We ran HSE06@PBE on AlB2N3 (space group Cmcm, no. 63) and found that its computed lowest direct bandgap is 4.825 eV.